{"formula": "Ni2Pd2SbAs", "sg": "P4mm", "xc": "vdW-DF-cx", "remark": "doubtful: it includes the strain energy of another functional's geometry", "enthalpy of formation [eV/atom]": -0.21}
{"formula": "SrVNiAs2", "sg": "I-4m2", "xc": "DFT (r2SCAN)", "enthalpy of formation [eV/atom]": -0.85}
{"formula": "Fe4IrGa5", "sg": "P4/mmm", "xc": "SevenNet-l3i5 (machine-learned potential)", "enthalpy of formation [eV/atom]": -0.17}
{"formula": "magnesium monosulfide", "sg": "P6_3mc", "case": "P63mc symmetry prior to optimization", "xc": "DFT (LDA)", "remark": "doubtful: it includes the strain energy of another functional's geometry", "enthalpy of formation [eV/atom]": -1.51, "experimental value": "MgS (Fm-3m): formation enthalpy = -346 kJ/mol, or -1.793 eV/atom (298.15 K)"}
{"formula": "KIn3I4", "sg": "Cmmm", "xc": "SevenNet-0 (machine-learned potential)", "enthalpy of formation [eV/atom]": -0.84}
{"formula": "FeMn2S4", "sg": "C2/m", "xc": "SevenNet-l3i5 (machine-learned potential)", "enthalpy of formation [eV/atom]": -0.55}
{"formula": "PdNi2Co2In", "sg": "P3m1", "xc": "SevenNet-l3i5 (machine-learned potential)", "enthalpy of formation [eV/atom]": 0.08}
{"formula": "Co2AlSn", "sg": "I4/mmm", "xc": "DFT (PBEsol)", "enthalpy of formation [eV/atom]": -0.25}
{"formula": "BaHfPb2O6", "sg": "F-43m", "xc": "hybrid DFT (HSE06)", "enthalpy of formation [eV/atom]": -2.18}
{"formula": "Pb4CdS4Te", "sg": "I4/m", "xc": "hybrid DFT (HSE06)", "remark": "doubtful: it includes the strain energy of another functional's geometry", "enthalpy of formation [eV/atom]": -0.50}
{"formula": "CsRbPdSe2", "sg": "C2/m", "case": "C2/m ordering, 36% unlike pairs", "xc": "DFT (r2SCAN)", "enthalpy of formation [eV/atom]": -1.05}
{"formula": "indium monobismuthide", "sg": "P2/m", "case": "P2/m ordering, 50% unlike pairs", "xc": "MS0", "remark": "doubtful: it includes the strain energy of another functional's geometry", "enthalpy of formation [eV/atom]": 0.03}